Calculated properties

compound	space group	system	theory	remark	result
C₆H₆BFO₂	P2₁/c, no. 14	ε_biax = +2% in the (010) plane	BLYP+D3(BJ)	doubtful	electron effective mass m* 3.34 m₀
MoCl6	P-31m	at 1 GPa	GW (G0W0@r2SCAN)	-	computed lowest direct band-gap energy E_dir 2.362 eV
Nb6MoMn	Pmmm	-	DFT-PBEsol	-	average volume per atom 16.3 Å^3/atom
Al₅As₃Se₃	Pmm2, no. 25	at 1.5 GPa	SCAN+rVV10	-	hole effective mass (harmonic mean over directions) 0.921 m₀
TiRh₇	Fm3̄m, no. 225	ε_biax = +2% in the (110) plane	GFN1-xTB (tight binding)	-	elastic strain energy 13.32 meV per atom; half-trace of the in-plane stress tensor (compression negative) 6.656 GPa
MgCo₂BiO₆	R3, no. 146	ε_biax = -3% in the (0001) plane	DFT-PBEsol	-	electronic density of states near the Fermi level (within about 0.2 eV) 0.390 states/eV per atom; elastic strain energy 20.08 meV per atom; half-trace of the in-plane stress tensor (compression negative) -10.66 GPa
C8H8Br4	P21/c	-	PET-OMat-S+D3(BJ) (machine-learned potential)	-	lowest q = 0 optical phonon frequency ν_opt (minus sign if imaginary) 24.50 cm⁻¹
HfGeO4	Cmmm	-3.6% biaxial strain in the (100) plane	DFT-PBEsol	doubtful: two programs disagree under PBEsol	index of refraction n for 193 nm light 2.674
SnGe₂Si₃N₈	Cc, no. 9	-	GAM	doubtful	hole effective mass (harmonic mean over directions) 1.489 m₀
Mg₂C₃	Pnnm, no. 58	ε_biax = -2% in the (001) plane	rSCAN	-	hole effective mass (harmonic mean over directions) 1.287 m₀; elastic strain energy 6.930 meV per atom; half-trace of the in-plane stress tensor (compression negative) -4.195 GPa
NO	P2₁/c, no. 14	-	evGW0@r2SCAN	-	computed bandgap 7.74 eV
URuB4	Cmmm	-	DFT (LDA)	doubtful: it includes the strain energy of another functional's geometry	formation energy from the elements -0.51 eV atom⁻¹